First-principles data

Formula, Symmetry, System, Theory, Result
PbSiGe2, P3m1, "[11-20], [1-100] shear strain component = +1.2%", MACE-MPA-0 (machine-learned potential), ΔE vs. the undeformed cell 0.263 meV per atom; tangential stress 0.258 GPa
SiO2, P1, (001) in-plane biaxial strain of -1.2%, non-SCC DFTB (tight binding), ΔE vs. the undeformed cell 0.804 meV per atom; mean in-plane stress σ∥ (positive = tensile) -0.638 GPa
ordered Sn0.5Ge0.25Si0.25O2, Cmm2, [001] axis strained uniaxially by -4.5%, SevenNet-0 (machine-learned potential), ΔE vs. the undeformed cell 25.17 meV per atom; uniaxial stress σ (positive in tension) -17.32 GPa
NbZrF6, Fm-3m, "(001) biaxial strain, ε∥ = +3%, ε⊥ = 0", PET-OMat-S (machine-learned potential), ΔE vs. the undeformed cell 19.66 meV per atom; mean in-plane stress σ∥ (positive = tensile) 5.117 GPa